First-principles data

CH3C(CH)CH3/Mo(110) / rev-vdW-DF2 / shortest C–Mo bond length between adsorbate and surface 2.16 Å / shortest H–Mo bond length between adsorbate and surface 1.99 Å / adsorbate C–H bond length 1.17 Å / max. C-C bond length (adsorbate) 1.52 Å
CH2NH adsorbed on the Mo/N-terminated (001) surface of β-Mo2N / rev-vdW-DF2 / shortest C–Mo bond length between adsorbate and surface 2.25 Å / shortest H–Mo bond length between adsorbate and surface 2.11 Å / shortest N–Mo bond length between adsorbate and surface 2.18 Å / longest C-H bond length in the adsorbate 1.16 Å / adsorbate C–N bond length 1.44 Å / adsorbate N–H bond length 1.03 Å